Calculated properties

Compound & Space group & Theory & Permittivity at 633 nm (ε1) & Permittivity at 633 nm (ε2) \\
\hline
AgAu$_{2}$SiTe$_{4}$ & I$\bar{4}$2m & r²SCAN+rVV10 & 6.3 & 6.2 \\
YNiAl & Pnma & r²SCAN & -0.95 & 23 \\
intermetallic ScZn$_{4}$Al & C2/m & r²SCAN & -3.3 & 26 \\
VGa & P4/mmm & r²SCAN & 12 & 20 \\